Simulation summary

r²SCAN+U predicts that BaYFeO4 [Pnma, No. 62] has a mass-specific isochoric heat capacity at 298 K of 0.417 J/g·K.
r2SCAN meta-GGA predicts that Li8GeO6 [P63cm, No. 185] has a mass-specific isochoric heat capacity at 298 K of 1.17 J/g·K.